Simulation summary

Q: What does r2SCAN+rVV10 on rescaled rev-vdW-DF2 geometries give for Si/Ti-terminated TiSi(210) with one Ti atom 0.8 Å below the surface replaced by Nb (axes b < c < a) (remark: the same calculation in rev-vdW-DF2 missed its lab check on pure metals)?
A: The substitution energy of Nb for Ti relative to bulk Nb and bulk Ti is 0.15 eV and the energy of the impurity at this site relative to the same kind of site 5.1 Å deep (negative means more stable here) is -0.07 eV.

Q: What does BEEF-vdW on rescaled rev-vdW-DF2 geometries give for one Si atom filling a single Ni vacancy 1.4 Å beneath the Al-terminated (100) facet of NiAl (remark: the same calculation in rev-vdW-DF2 missed its lab check on pure metals; the clean slab may be magnetic; metastable, as the impurity lies over 1 eV lower away from the site)?
A: The E$_{sub}$ (Si from Si(s), Ni to FM Ni(s)) is 1.87 eV.

Task: estimate the rev-vdW-DF2 result for I-doped ferromagnetic Ni(100) (one Ni site substituted, 5.2 Å below the surface) (remark: this method missed its lab check on pure metals).
Answer: formation energy of substitutional I on the Ni site, with μ_I from gas-phase HI − ½ H$_2$ and μ_Ni from ferromagnetic bulk Ni 2.05 eV

Q: What does BEEF-vdW on rescaled rev-vdW-DF2 geometries give for W-doped Ru(10$\bar{1}$1) (one substitutional dopant, site 4.4 Å below the surface) (remark: the same calculation in rev-vdW-DF2 missed its lab check on pure metals)?
A: The substitution energy of W for Ru relative to bulk W and bulk Ru is -0.26 eV.

Task: estimate the DFT-r2SCAN result for Be on W's site in amorphous WSi2 (mean over sites) (remark: not checked against measurements; a learned potential made the glass).
Answer: formation energy of the substitutional atom, bulk Be and W references 1.23 eV

Q: What does BEEF-vdW on rescaled rev-vdW-DF2 geometries give for Pt_Mo defect 4.6 Å beneath the Si-terminated hexagonal MoSi$_2$(10$\bar{1}$1) surface (remark: the same calculation in rev-vdW-DF2 missed its lab check on pure metals)?
A: The substitution energy of Pt for Mo relative to bulk Pt and bulk Mo is 1.35 eV.

Task: estimate the rev-vdW-DF2 result for S on one N site 0.8 Å below the N-terminated ε-TaN(10$\bar{1}$1) surface (optimized geometry has S off its nominal site) (remark: this method missed its lab check on pure metals).
Answer: substitution energy (S taken from gaseous H2S minus H2, N returned to gaseous NH3 minus 3/2 H2) -0.53 eV and energy of the impurity at this site relative to the same kind of site 4.8 Å deep (negative means more stable here) -3.31 eV

Q: What does r2SCAN+rVV10 on rescaled rev-vdW-DF2 geometries give for Si/Ti-terminated Ti$_5$Si$_3$(0001) with one Ti atom 5.1 Å below the surface replaced by Sn (remark: the same calculation in rev-vdW-DF2 missed its lab check on pure metals; the slab may have a lower magnetic state)?
A: The substitution energy referenced to solid α-Sn and solid Ti is 2.23 eV.

Q: What does r2SCAN+rVV10 on rescaled rev-vdW-DF2 geometries give for Nb_Ti in TiSi$_2$(131) (C54 phase, Si/Ti termination, site depth 0.6 Å) (lattice constants ordered a < b < c) (remark: the same calculation in rev-vdW-DF2 missed its lab check on pure metals)?
A: The substitution energy of Nb for Ti relative to bulk Nb and bulk Ti is 0.05 eV and the energy of the impurity at this site relative to the same kind of site 4.6 Å deep (negative means more stable here) is 0.09 eV.

Q: What does PBEsol on r2SCAN geometries give for Sn on Zr's site in amorphous Ru50Zr50 (mean over sites) (remark: not checked against measurements; a learned potential made the glass; only 1 site gave a value)?
A: The formation energy of the substitutional atom, bulk Sn and Zr references is 0.55 eV.

Task: estimate the RPBE on rescaled rev-vdW-DF2 geometries result for Ni at one N site 2.1 Å deep in the TiN(100) slab (remark: the same calculation in rev-vdW-DF2 missed its lab check on pure metals).
Answer: substitution energy (Ni taken from ferromagnetic solid Ni, N returned to gaseous NH3 minus 3/2 H2) 3.97 eV and energy of the impurity at this site relative to the same kind of site 4.3 Å deep (negative means more stable here) 0.07 eV

Q: What does PBEsol on r2SCAN geometries give for La on Ti's site in amorphous Ti38B25N37 (mean over sites) (remark: not checked against measurements; a learned potential made the glass)?
A: The formation energy of the substitutional atom, bulk La and Ti references is 2.09 eV.